Simulation summary

Q: What does LDA give for TaFeLaBaO6 (space group I-4, #82)?
A: The magnetic moment is 0.40 μB/atom.

Q: What does GAM give for Ni6CoSb (space group P4/mmm, #123) (+1% biaxial strain in the (110) plane)?
A: The magnetic moment is 0.56 μB/atom.

Q: What does r²SCAN give for SnAlFe14 (space group Cmmm, #65) (+2% biaxial strain in the (010) plane)?
A: The D(E) averaged from about 0.4 eV below to about 0.4 eV above EF is 0.660 states/eV per atom, the DOS spin polarization near EF is -49.91 %, the maximum site-projected spin moment is 2.930 μB, the strain energy is 8.334 meV/atom and the avg. in-plane stress (+ = tension) is 5.311 GPa.

Task: estimate the r²SCAN+SOC result for Ga2Rh4VMg (space group P4/mmm, #123).
Answer: computed bandgap energy 0.00 eV

Q: What does r²SCAN give for NiIr5 (space group Amm2, #38) (at 4 GPa)?
A: The longest Ir bond length in the first coordination shell is 2.767 Å and the volume change is -1.115 %.

Task: estimate the GGA-PBEsol result for In3Rh2Ru (space group P4/mmm, #123) (remark: doubtful: the average over energy may be far from the value at the Fermi level itself, and can even change the other way).
Answer: D(E) averaged from about 0.4 eV below to about 0.4 eV above EF 0.457 states/eV per atom

Q: What does r²SCAN give for ordered CdS0.8Se0.2 (space group R3m, #160) (+1% biaxial strain in the (0001) plane)?
A: The unit-cell parameter a is 4.236 Å, the lattice parameter c is 50.96 Å, the crystal density is 4.839 g cm⁻³, the average distance from each atom to its closest neighbor is 2.562 Å, the distance from sulfur to the closest atom in its first coordination shell is 2.548 Å and the longest S bond length in the first coordination shell is 2.570 Å.

Q: What does GGA-PBEsol give for Co4SrBaO8 (space group P-31m, #162) (remark: not the ground state)?
A: The magnetic moment is 0.44 μB/atom.

Task: estimate the HSE result for Mg2Cd3S3Se2 (space group Imm2) (+1% uniaxial strain along [001]).
Answer: computed minimum vertical band gap 2.339 eV, strain energy 0.195 meV/atom and uniaxial tensile stress (negative in compression) 0.283 GPa

Task: estimate the HSE result for TaSn2ScO6 (space group Fm-3m, #225).
Answer: computed minimum vertical band gap 2.767 eV and hole conductivity effective mass (directional harmonic mean) 0.395 m₀

Task: estimate the LDA (VWN) result for KRuO3 (space group Pm-3m).
Answer: D(E) averaged from about 0.2 eV below to about 0.2 eV above EF 0.756 states/eV per atom

Task: estimate the GGA-PBEsol result for PtMoHf2 (space group P4/mmm, #123) (remark: without LO-TO splitting).
Answer: highest Γ-point phonon frequency 198 cm-1